Simulation summary

crystal; case; method; remark; segregation energy from a substitutional site in bulk Mo (negative if bound) [eV]
bcc Mo Σ3 (112)[11̄0] symmetric tilt grain boundary containing Pd solute; substituting for Mo 1.4 Å from the boundary plane, one solute atom per 0.73 nm²; r2SCAN; this method missed its lab check; -0.52